LiMgH3 (space group #148) | HSE | calculated band gap 4.97 eV
La2CeO4S (space group R-3m) | r2SCAN+U | calculated band gap 1.85 eV